amorphous Ga-Zn-O with Ga:Zn = 2:1, Zn atom (neighbours O at 1.92, 2.12, 2.23 and 2.32 Å; H at 1.66 Å; nearest metal Ga at 2.90 Å; 1.66 Å from the defect) at interstitial H (charge -1; as H on metal; nearest metals Zn at 1.7 Å, Ga at 1.7 Å, Ga at 3.2 Å, Ga at 3.3 Å and Ga at 3.4 Å) by HSE06 on r2SCAN geometries (remark: such values missed their lab check; a learned potential made the glass; usually not the lowest form at this charge; includes a lasting rearrangement of the glass) => quadrupole coupling C_Q of ⁶⁷Zn -23.2 MHz, field-gradient asymmetry η 0.70
amorphous In-Zn-O with In:Zn = 2:1, Zn atom (bonded to 4 O; 3.98 Å from the defect) at an O vacancy with one H 3.3 Å away (charge -1; as H on metal; the missing O was bonded to 3 In and 1 Zn; the metals nearest to the vacant site are In at 1.8 Å, In at 1.9 Å, In at 2.0 Å, In at 3.4 Å and In at 3.5 Å) by r2SCAN (remark: such values missed their lab check; a learned potential made the glass; metals trap two of the electrons, and in HSE06 such forms are almost never as stable as charge +1) => quadrupole coupling C_Q of ⁶⁷Zn 21.7 MHz, field-gradient asymmetry η 0.48
amorphous Ga-Zn-O with Ga:Zn = 1:5, Zn atom (bonded to 4 O; 3.60 Å from the defect) at an O vacancy holding one H (charge -1; as H on metal; the missing O was bonded to 4 Zn; nearest metals Zn at 1.6 Å, Zn at 1.7 Å, Zn at 1.7 Å, Zn at 2.2 Å and Zn at 3.5 Å) by HSE06 on r2SCAN geometries (remark: such values missed their lab check; a learned potential made the glass; metals trap two of the electrons, and in HSE06 such forms are almost never as stable as charge +1) => quadrupole coupling C_Q of ⁶⁷Zn -14.3 MHz
amorphous phase of In-Ga-Zn-O with 1:3:2 cation stoichiometry, Zn atom (bonded to 4 O; 2.86 Å from the defect) at an O vacancy holding two H (charge +2; as one H on metal and a hydroxyl; the missing O was bonded to 1 Ga and 3 Zn; nearest metals Zn at 1.8 Å, Zn at 1.9 Å, Ga at 2.2 Å, Zn at 2.9 Å and Ga at 3.3 Å) by r2SCAN (remark: such values missed their lab check; a learned potential made the glass) => quadrupole coupling C_Q of ⁶⁷Zn 15.5 MHz, field-gradient asymmetry η 0.72